DFT results

TiPtGa [P63/mmc, no. 194] by MACE-MPA-0 (machine-learned potential) (remark: without LO-TO splitting) -> highest-frequency Γ mode without LO–TO splitting 224 cm^-1